Calculated properties

Formula, Space group, Theory, Work function [eV]
Zr2Te3 (11-20), R-3, r2SCAN meta-GGA, 4.66